DFT results

beta-Si$_3$N$_4$, uniaxially strained by -2.4% along [1$\bar{1}$00] / DFT-PBEsol / directional harmonic mean hole mass ⟨1/m$_h$*⟩⁻¹: 0.989 m_0 / energy relative to the unstrained structure: 5.895 meV per atom / axial stress under uniaxial loading (tensile positive): -7.256 GPa